Simulation summary

the junction between Ge$_{0.78125}$Si$_{0.21875}$ and Si$_{0.84375}$Ge$_{0.125}$Sn$_{0.03125}$, pseudomorphic on Si(001) was studied in HSE06 with spin–orbit coupling, where its E$_c$(second layer) - E$_c$(first layer) equals -0.255 eV, its E$_v$(first layer) - E$_v$(second layer) equals 0.559 eV, its theoretical band gap E$_g$ of the first layer equals 0.590 eV and its theoretical band gap E$_g$ of the second layer equals 0.894 eV.
Within HSE06 with spin–orbit coupling, the junction between In$_{0.6875}$Ga$_{0.3125}$As$_{0.1875}$Sb$_{0.8125}$ and In$_{0.125}$Al$_{0.375}$Ga$_{0.5}$Sb, pseudomorphic on InAs(001) is found to have an E$_c$(second layer) - E$_c$(first layer) of 0.723 eV, an E$_v$(first layer) - E$_v$(second layer) of 0.156 eV, a theoretical band gap E$_g$ of the first layer of 0.135 eV and a theoretical band gap E$_g$ of the second layer of 1.013 eV.
the junction between Mg$_{0.5}$Cd$_{0.5}$Te and MgTe, pseudomorphic on Cd$_{0.125}$Mg$_{0.875}$Te(001) was studied in HSE06 with spin–orbit coupling, where its E$_c$(second layer) - E$_c$(first layer) equals 0.542 eV, its E$_v$(first layer) - E$_v$(second layer) equals 0.367 eV, its theoretical band gap E$_g$ of the first layer equals 2.085 eV and its theoretical band gap E$_g$ of the second layer equals 2.995 eV.
the junction between GaP$_{0.4375}$As$_{0.5625}$ and In$_{0.0625}$Al$_{0.4375}$Ga$_{0.5}$As, pseudomorphic on AlAs(001) was studied in HSE06 with spin–orbit coupling, where its E$_c$(second layer) - E$_c$(first layer) equals 0.090 eV, its E$_v$(first layer) - E$_v$(second layer) equals 0.114 eV, its theoretical band gap E$_g$ of the first layer equals 1.633 eV and its theoretical band gap E$_g$ of the second layer equals 1.836 eV.
GaAs0.3125Sb0.6875/InP on InP(001) was studied in HSE06 with spin–orbit coupling, where its E$_c$(second layer) - E$_c$(first layer) equals -0.264 eV, its E$_v$(first layer) - E$_v$(second layer) equals 0.997 eV, its theoretical band gap E$_g$ of the first layer equals 0.652 eV and its theoretical band gap E$_g$ of the second layer equals 1.384 eV.
the junction between In$_{0.5}$Al$_{0.375}$Ga$_{0.125}$As and InP, pseudomorphic on InP(110) was studied in HSE06 with spin–orbit coupling, where its E$_c$(second layer) - E$_c$(first layer) equals -0.052 eV, its E$_v$(first layer) - E$_v$(second layer) equals 0.253 eV, its theoretical band gap E$_g$ of the first layer equals 1.183 eV and its theoretical band gap E$_g$ of the second layer equals 1.384 eV.
Al0.6875Ga0.3125Sb/InAs0.8125Sb0.1875 on InAs(001) was studied in HSE06 with spin–orbit coupling, where its E$_c$(second layer) - E$_c$(first layer) equals -1.316 eV, its E$_v$(first layer) - E$_v$(second layer) equals 0.130 eV, its theoretical band gap E$_g$ of the first layer equals 1.298 eV and its theoretical band gap E$_g$ of the second layer equals 0.112 eV.
the junction between Sn$_{0.0625}$Si$_{0.9375}$ and Ge$_{0.4375}$Si$_{0.5625}$, pseudomorphic on Si(110) was studied in HSE06 with spin–orbit coupling, where its E$_c$(second layer) - E$_c$(first layer) equals 0.170 eV, its E$_v$(first layer) - E$_v$(second layer) equals -0.197 eV, its theoretical band gap E$_g$ of the first layer equals 0.778 eV and its theoretical band gap E$_g$ of the second layer equals 0.752 eV.
Within HSE06 with spin–orbit coupling, the junction between GaSb$_{0.5625}$As$_{0.4375}$ and Al$_{0.375}$Ga$_{0.625}$As$_{0.5625}$Sb$_{0.4375}$, pseudomorphic on InP(001) is found to have an E$_c$(second layer) - E$_c$(first layer) of 0.253 eV, an E$_v$(first layer) - E$_v$(second layer) of 0.271 eV, a theoretical band gap E$_g$ of the first layer of 0.693 eV and a theoretical band gap E$_g$ of the second layer of 1.216 eV.
Within HSE06 with spin–orbit coupling, the junction between ZnTe$_{0.5}$S$_{0.5}$ and MgS, pseudomorphic on GaAs(110) is found to have an E$_c$(second layer) - E$_c$(first layer) of 0.233 eV, an E$_v$(first layer) - E$_v$(second layer) of 2.100 eV, a theoretical band gap E$_g$ of the first layer of 2.199 eV and a theoretical band gap E$_g$ of the second layer of 4.532 eV.
the junction between PbTi0.5Hf0.5O3 and BaTi0.5Zr0.5O3, pseudomorphic on BaTi0.5Zr0.5O3(001) was studied in a dielectric-dependent hybrid with spin–orbit coupling (remark: this method failed a lab check: barrier for electrons), where its E$_c$(second layer) - E$_c$(first layer) equals -0.041 eV.
In0.0625Al0.5Ga0.4375N/Al0.25Ga0.75N on GaN(0001) was studied in HSE06 with spin–orbit coupling, where its E$_c$(second layer) - E$_c$(first layer) equals -0.084 eV, its theoretical band gap E$_g$ of the first layer equals 3.799 eV and its theoretical band gap E$_g$ of the second layer equals 3.683 eV.
Within HSE06 with spin–orbit coupling, InAs0.75P0.25/In0.875Ga0.125As0.6875P0.3125 on GaSb(001) is found to have an E$_c$(second layer) - E$_c$(first layer) of 0.020 eV, an E$_v$(first layer) - E$_v$(second layer) of -0.043 eV, a theoretical band gap E$_g$ of the first layer of 0.435 eV and a theoretical band gap E$_g$ of the second layer of 0.412 eV.
Within HSE06 with spin–orbit coupling, the junction between Ga$_{0.3125}$In$_{0.6875}$P and Ga$_{0.0625}$In$_{0.9375}$P, pseudomorphic on InP(001) is found to have an E$_c$(second layer) - E$_c$(first layer) of -0.075 eV, an E$_v$(first layer) - E$_v$(second layer) of 0.110 eV, a theoretical band gap E$_g$ of the first layer of 1.329 eV and a theoretical band gap E$_g$ of the second layer of 1.365 eV.
the junction between InSb$_{0.25}$As$_{0.75}$ and CdSe, pseudomorphic on CdSe(110) was studied in HSE06 with spin–orbit coupling (remark: this method failed a lab check: barrier for electrons), where its E$_c$(second layer) - E$_c$(first layer) equals 0.176 eV.
Within HSE06 with spin–orbit coupling, the junction between Ga0.125Al0.875Sb and InSb0.25As0.75, pseudomorphic on Ga0.125Al0.875Sb(001) is found to have an E$_c$(second layer) - E$_c$(first layer) of -1.377 eV, an E$_v$(first layer) - E$_v$(second layer) of -0.037 eV, a theoretical band gap E$_g$ of the first layer of 1.470 eV and a theoretical band gap E$_g$ of the second layer of 0.056 eV.
the junction between SrSnO$_3$ and PbTiO$_3$, pseudomorphic on SrSnO$_3$(001) was studied in a dielectric-dependent hybrid with spin–orbit coupling (remark: this method failed a lab check: barrier for electrons), where its E$_c$(second layer) - E$_c$(first layer) equals -0.177 eV.
the junction between In$_{0.4375}$Ga$_{0.5625}$As$_{0.25}$Sb$_{0.75}$ and Ga$_{0.9375}$In$_{0.0625}$Sb, pseudomorphic on AlSb(110) was studied in HSE06 with spin–orbit coupling, where its E$_c$(second layer) - E$_c$(first layer) equals 0.247 eV, its E$_v$(first layer) - E$_v$(second layer) equals -0.079 eV, its theoretical band gap E$_g$ of the first layer equals 0.240 eV and its theoretical band gap E$_g$ of the second layer equals 0.408 eV.
the junction between GaP$_{0.5}$As$_{0.5}$ and GaP, pseudomorphic on GaP(110) was studied in HSE06 with spin–orbit coupling, where its E$_c$(second layer) - E$_c$(first layer) equals 0.122 eV, its E$_v$(first layer) - E$_v$(second layer) equals 0.420 eV, its theoretical band gap E$_g$ of the first layer equals 1.676 eV and its theoretical band gap E$_g$ of the second layer equals 2.218 eV.
the junction between Ge$_{0.3125}$Si$_{0.6875}$ and Sn$_{0.03125}$Ge$_{0.96875}$, pseudomorphic on Si$_{0.0625}$Ge$_{0.9375}$(001) was studied in HSE06 with spin–orbit coupling, where its E$_c$(second layer) - E$_c$(first layer) equals 0.475 eV, its E$_v$(first layer) - E$_v$(second layer) equals -0.471 eV, its theoretical band gap E$_g$ of the first layer equals 0.607 eV and its theoretical band gap E$_g$ of the second layer equals 0.610 eV.
Si0.5625Ge0.4375/Si0.90625Sn0.09375 on Si(001) was studied in HSE06 with spin–orbit coupling, where its E$_c$(second layer) - E$_c$(first layer) equals -0.182 eV, its E$_v$(first layer) - E$_v$(second layer) equals 0.059 eV, its theoretical band gap E$_g$ of the first layer equals 0.816 eV and its theoretical band gap E$_g$ of the second layer equals 0.693 eV.
the junction between Cd$_{0.5625}$Hg$_{0.4375}$Te and CdTe, pseudomorphic on CdTe(001) was studied in HSE06 with spin–orbit coupling, where its E$_c$(second layer) - E$_c$(first layer) equals 0.526 eV, its E$_v$(first layer) - E$_v$(second layer) equals 0.225 eV, its theoretical band gap E$_g$ of the first layer equals 0.516 eV and its theoretical band gap E$_g$ of the second layer equals 1.266 eV.
Hg0.625Zn0.375S/MgS on ZnSe(001) was studied in HSE06 with spin–orbit coupling, where its E$_c$(second layer) - E$_c$(first layer) equals 1.979 eV, its E$_v$(first layer) - E$_v$(second layer) equals 1.346 eV, its theoretical band gap E$_g$ of the first layer equals 1.213 eV and its theoretical band gap E$_g$ of the second layer equals 4.539 eV.
Within a dielectric-dependent hybrid with spin–orbit coupling, the junction between Na0.5K0.5SbO3 and BaTiO3, pseudomorphic on Na0.5K0.5SbO3(001) (remark: this method failed a lab check: barrier for electrons) is found to have an E$_c$(second layer) - E$_c$(first layer) of 1.571 eV.